Calculated properties

crystal & space group & system & functional & electron affinity [eV] \\
\hline
PbSnSSe(010) & Cm & 4.2 Å slab & DFT-HSE06 & 3.73 \\